Simulation summary

With DFT (r2SCAN), we obtain for Ir1 O4 Ru1 (Cmmm) an elastic modulus c11 of 532 GPa, an elastic modulus c12 of 69.8 GPa, an elastic modulus c13 of 197 GPa, an elastic modulus c22 of 514 GPa, an elastic modulus c23 of 204 GPa and an elastic modulus c33 of 628 GPa.